Computed values

| Compound | Space group | System | Theory | Remark | Result | experimental value |
|---|---|---|---|---|---|---|
| orthorhombic SiPS | No. 62 | temperature: 300 | Boltzmann equation in PET-MAD, on a structure that the potential relaxed and DFT didn't | - | MLIP-BTE ⟨κ_lat⟩ at 300 K 19.96 W m-1 K-1; lattice thermal conductivity along the most conductive direction at 300 K from the Boltzmann transport equation with a machine-learned potential 43.93 W m-1 K-1; LTC in the most thermally resistive direction at 300 K from the phonon Boltzmann equation with MLIP force constants 6.31 W m-1 K-1; max-to-min anisotropy ratio of the phonon thermal conductivity at 300 K from BTE calculations with a machine-learned force field 6.96; κ_L,avg (300 K, isotopically pure, BTE, MLIP) 20.35 W m-1 K-1; MLIP-BTE average phonon linewidth normalized by frequency at 300 K 0.51 % | - |
| rhombohedral LiBi2VO6 | No. 146 | - | DFT-r2SCAN | - | net magnetization 0.00 μB per atom | - |
| W3Al | Fm-3m | - | r²SCAN, from the Fermi surface | - | mean intraband plasma frequency 5.82 eV | - |
| LaAgCd10 | I41/amd | - | DFT-r2SCAN | - | density ρ 8.55 g/cm^3; formation energy with respect to competing phases 30 meV/atom; atomization energy per atom 1.64 eV atom⁻¹; DOS at E_F 0.23 per eV per atom | - |
| cubic Dy4MgRu | No. 216 | - | DFT-r2SCAN | - | hyperbolic bandwidth 0.00 eV; C* 3; perceptual lightness L* 80; CIELAB a* -3; b* (yellowness/blueness) -1; minimum plasma energy over polarizations 1.06 eV | - |
| triclinic TlNbI3Br2Cl | No. 1 | - | r²SCAN, static, by perturbation theory | - | largest static nonlinear optical coefficient d for parallel polarisations 146.65 pm/V; static Kurtz–Perry effective NLO coefficient d_KP 102.63 pm/V | - |
| orthorhombic Mg3BeS4 | No. 31 | - | DFT-r2SCAN | - | density ρ 2.14 g/cm^3; formation energy with respect to competing phases 51 meV/atom; atomization energy per atom 4.11 eV atom⁻¹ | - |
| TmAgTe2 | P3m1 | - | DFT-HSE06 | 4f levels left out | calculated E_g^dir 2.54 eV; calculated E_gap with SO coupling 1.44 eV | - |
| monoclinic NaLi2BaYCd2Sb4 | No. 11 | (101) slab | DFT-r2SCAN | - | E_surf 0.37 J/m² | - |
| trigonal Co4Rh2O9 | No. 165 | (10-12) slab, NSP calculation | DFT-r2SCAN | - | E_surf 2.42 J/m² | - |
| AgCoO2 | P63/mmc | - | HSE06, with r²SCAN's spin-orbit correction | - | calculated absorber energy bandgap (E_g) in the photodiode 2.74 eV | - |
| tetragonal AlP | No. 136 | temperature: 300 | r²SCAN+rVV10 | - | largest principal value of the r2SCAN BTE lattice thermal conductivity tensor at 300 K 67.14 W m-1 K-1; average LTC at 300 K excluding isotope scattering, from r2SCAN Boltzmann transport calculations 51.39 W m-1 K-1; r2SCAN BTE 4ph share of heat-carrying phonon scattering at T = 300 K 9.0 %; phonon mean free path at 50% cumulative lattice thermal conductivity at 300 K (BTE, r2SCAN) 143.3 nm; lattice thermal conductivity along the a axis at 300 K from the Boltzmann transport equation with r2SCAN 43.51 W m-1 K-1; κ_L along b at 300 K (r2SCAN, phonon BTE) 43.51 W m-1 K-1 | AlP (zincblende, F-43m): thermal conductivity = 90 W/(m K) |